DFT results

When InS (space group P63/mmc) is calculated with r²SCAN, the bulk modulus K is 22 GPa.
We ran r²SCAN on cubic Nb2Au3Cu3Se8 (space group P-43m, cubic) and found that its bulk modulus K is 36 GPa.
When tetragonal SnMgTe2 (space group P4/mmm, tetragonal) is calculated with r²SCAN+rVV10, the bulk modulus K is 49 GPa.
We ran r²SCAN on orthorhombic Cu64O (space group Amm2, orthorhombic) and found that its bulk modulus K is 161 GPa.